DFT results

trigonal barium calcium telluride (Ba<sub>2</sub>CaTe<sub>3</sub>) in P-3m1 was studied in SevenNet-l3i5 (machine-learned potential), where its incompressibility equals 30 GPa.
Within SG4, tetragonal CsFI in I4/mmm is found to have an incompressibility of 16 GPa.
Within GGA-PBEsol, trigonal CO<sub>2</sub>Zr<sub>6</sub> in P-31m is found to have an incompressibility of 171 GPa.
tetragonal calcium tin arsenide (Ca<sub>4</sub>SnAs) in P4/mmm was studied in GGA-PBEsol, where its incompressibility equals 38 GPa.
Within GGA-PBEsol, Gd3CuAg2O6 in C2/m is found to have an incompressibility of 116 GPa.
Within HSE, VAu2 in I4/mmm (remark: not the ground state) is found to have an incompressibility of 122 GPa.
Within PET-OMAD-S (machine-learned potential), AgTi<sub>2</sub>ZrN in P4/mmm is found to have an incompressibility of 159 GPa.
tetragonal CaCoGeSi<sub>2</sub> in I4mm was studied in GGA-PBEsol, where its incompressibility equals 106 GPa.
Within GGA-PBEsol, TiNbGe4 in F222 is found to have an incompressibility of 140 GPa.
Within HSE, tetragonal CGe<sub>2</sub>Pb<sub>3</sub> in I-4m2 is found to have an incompressibility of 53 GPa.
Within GGA-PBEsol, SrC6 in R-3m is found to have an incompressibility of 149 GPa.
Within GGA-PBEsol, monoclinic BeSSeTeZn<sub>2</sub> in Cm is found to have an incompressibility of 66 GPa.
Within GGA-PBEsol, hexagonal scandium molybdenum tin nitride (ScMoSnN) in P6<sub>3</sub>mc is found to have an incompressibility of 151 GPa.
tetragonal AgO<sub>2</sub>Rb<sub>5</sub>Te in P4/mmm was studied in GGA-PBEsol, where its incompressibility equals 22 GPa.
monoclinic FLa<sub>2</sub>NSe in C2/m was studied in PET-MAD-S 1.6 (machine-learned potential), where its incompressibility equals 62 GPa.
Within MACE-MPA-0 (machine-learned potential), rhombohedral rubidium thallium oxide (RbTlO) in R3m is found to have an incompressibility of 26 GPa.